compound, space group, case, method, lasting local magnetic moment from dynamical mean-field theory for the frontier bands [Bohr magnetons]
Mg4 O5 V1, "R-3m, no. 166", "bands: r2scan, kelvin: 600", "r2SCAN+DMFT on the frontier bands at 600 K, paramagnetic", 3